DFT results

Ba₈Cr₇SbF₄₀ in P1, No. 1, gap: own, wavelength: 589, thickness: 500 | r2SCAN+U | calculated absorption onset offset E_onset − Eg: 0.18 eV | calculated Kane energy at the minimum direct band gap: 0.00 eV | refractive index at 589 nm: 1.66 | birefringence (λ = 589 nm): 0.025
KLaS2 in R-3m, gap: HSE06, wavelength: 589, thickness: 500 | an independent-particle absorption spectrum (r2SCAN, shifted to HSE06's gap) | calculated absorption onset offset E_onset − Eg: 0.30 eV | refractive index at 589 nm: 2.21 | birefringence (λ = 589 nm): 0.142
CaPtF6 in R-3, gap: HSE06, wavelength: 589, thickness: 500 | an independent-particle absorption spectrum (r2SCAN, shifted to HSE06's gap) | calculated absorption onset offset E_onset − Eg: 0.08 eV | refractive index at 589 nm: 1.60 | birefringence (λ = 589 nm): 0.020
double perovskite Ca₃TeO₆, gap: HSE06, wavelength: 589, thickness: 500 | an independent-particle absorption spectrum (r2SCAN, shifted to HSE06's gap) | calculated absorption onset offset E_onset − Eg: 0.51 eV | refractive index at 589 nm: 1.84 | birefringence (λ = 589 nm): 0.018